First-principles data

Task: estimate the r2SCAN result for CaHgO2 (space group R-3m).
Answer: D_calc 6.483 g/cm³, average distance from each atom to its closest neighbor 2.081 Å, a 3.586 Å, unit-cell edge length c 18.82 Å and average Ca-site bond length (6 nearest neighbors) 2.369 Å